With r2SCAN, we obtain for a Ga atom (bonded to 4 O; 2.63 Å from the defect) at an O vacancy (charge +2; the missing O was bonded to 2 Ga and 1 Zn; nearest metals Ga at 2.1 Å, Zn at 2.2 Å, Ga at 2.6 Å, Zn at 3.0 Å and In at 3.2 Å) in InGaZnO4 in the amorphous state (remark: not checked against measurements; a learned potential made the glass; without the cell's charged background, about 0.2 eV higher per unit of positive charge; with the core hole its sign may differ) an initial-state Ga 1s binding-energy shift (relative to its element's mean in the defect-free film) of 0.58 eV and an initial-state Ga 1s binding-energy shift (relative to the same atom without the defect) of 0.61 eV.

With r²SCAN+rVV10, we obtain for GaN in the flat-layer P6_3/mmc-type hexagonal structure (planarity imposed), 50% of cation sites occupied by Sc (wz (0001) in-plane lattice, ε_∥ = -3%, 1 SQS, Ga24Sc24N48) (remark: not checked against measurements) a lattice constant a of 3.282 Å and a lattice constant c of 4.878 Å.

Calculations on interstitial rhodium (Rh(i)) in baddeleyite-type HfO2 (net magnetization 1 μB (q = +4), 0 μB (q = +3)) with DD-r²SCAN (remark: an unsure charge correction; the host also self-traps holes; such values missed their lab check) yield a vertical photoionization energy (hole release from charge +4) of 1.43 eV.

With ωB97X-D3(BJ), we obtain for gaseous GaS⁻ (singlet, anion of: gallium monosulfide) a Ga-S distance of 2.114 Å.

With ωB97X-D3(BJ), we obtain for the gas-phase oxygen transfer Co(CO)2(NO) + N2O → CoO(CO)2(NO) + N2 (remark: spin-contaminated) a transition-state entropy at 298 K and 1 bar (relative to the separated reactants, triplet path, step 1 of 2) of -126.8 J/(mol K) and a zero-point contribution to the transition-state enthalpy (relative to the separated reactants, triplet path, step 1 of 2) of -8.1 kJ/mol.

Calculations on an extra Li atom in porous organosilicate glass (SiCOH) with two methyl groups to three Si (charge +1, mean over cells) with RPA on r²SCAN's orbitals (remark: not checked against measurements; the glass is a bond-switching model; from 1 of 3 cells) yield a change from r2SCAN in the barrier to migrate 10 Å from its lowest site of 0.02 eV.

Calculations on SiI3OH adsorbed on Si-terminated tetragonal MoSi2(112) with detailed balance with unit sticking on optB88-vdW//rev-vdW-DF2 (remark: the same calculation in rev-vdW-DF2 missed its lab check on binding energies) yield a log10 of the desorption rate constant in s⁻¹ (200 °C) of 8.9, a log10 of the desorption rate constant in s⁻¹ (300 °C) of 10.5 and a log10 of the desorption rate constant in s⁻¹ (400 °C) of 11.5.

With B2GP-PLYP-D3(BJ)//ωB97X-D3(BJ), we obtain for the CrF4 + O channel of gas-phase CrOF4 dissociation (remark: not checked against measurements; the double hybrid and the other functionals disagree) a bond dissociation energy at 0 K of 3.28 eV.